Computed values

When a metal with a share of the trapped electrons at an O vacancy (charge 0) in indium zinc oxide (amorphous, 5 In per 1 Zn) is calculated with r2SCAN ΔSCF (remark: not checked against measurements; a learned potential made the glass; most sites may ionize in a larger cell; some sites aren't minima in HSE06; some sites include a lasting rearrangement of the glass), the In 3d XPS binding-energy shift from the element's average in the defect-free film (mean over the 4 sites 5-fold coordinated by O) is -0.41 eV.

We ran HSE06 ΔSCF on r2SCAN geometries on an In atom (neighbours O at 2.03, 2.11, 2.17 and 2.23 Å; H at 2.02 Å; nearest metal In at 3.14 Å; 2.02 Å from the defect) at an O vacancy holding one H (charge +1; as H on metal; the missing O was bonded to 3 In; nearest metals In at 2.1 Å, In at 2.1 Å, In at 2.2 Å, Zn at 2.9 Å and Ga at 3.4 Å) in a-InGaZnO$_{4}$ obtained at a quenching rate of 3 K ps⁻¹ (remark: not checked against measurements; a learned potential made the glass; without the cell's charged background, about 0.2 eV higher per unit of positive charge) and found that its In 3d core-level binding energy shift relative to the In average in the defect-free film is 0.74 eV.